DFT results

Task: estimate the r2SCAN result for PdPtAgGa (I4/mmm, no. 139).
Answer: a-axis lattice constant 4.125 Å, unit cell dimension c 14.38 Å, density 13.00 g cm⁻³, nearest-neighbor distance averaged over all atoms 2.656 Å, smallest first-neighbour distance of palladium 2.617 Å and maximum first-shell bond length around palladium 3.148 Å

Q: What does PBEsol give for TiNbW2N4 (Amm2, no. 38) (remark: without LO-TO splitting)?
A: The highest-frequency Γ mode without LO–TO splitting is 629 1/cm.

Task: estimate the r2SCAN result for NbZn2Ag (P4/mmm) (on the lattice of NbAu2Ag).
Answer: density of electronic states g(E) within roughly 0.2 eV on either side of the Fermi level 0.424 states/eV per atom, mean Fermi velocity ⟨vF⟩ 5.872 10⁵ m/s, intraband plasma frequency ωp (isotropic average) 5.227 eV, unscreened plasma energy in the basal plane 5.655 eV, c-axis Drude plasma frequency 4.241 eV and ρ0λ averaged over transport directions 12.87 10⁻¹⁶ Ω m²

Task: estimate the PBEsol result for SiC3O8 (C2, no. 5).
Answer: bulk modulus B 89 GPa